{"compound": "slab model of the monoclinic Hf0.5Zr0.5O2 (011) surface (P21/c, free-standing, 8 cation layers)", "system": "alternating Hf and Zr planes, 1×2 supercell, clean surfaces", "method": "LDA on r2SCAN+rVV10 geometries", "remark": "not checked against measurements", "surface energy (mean of both faces) [J/m2]": 1.76, "energy relative to the bulk monoclinic (P21/c) phase [meV per cation]": 515.4, "magnitude of the difference between its faces' vacuum levels [eV]": 0.00}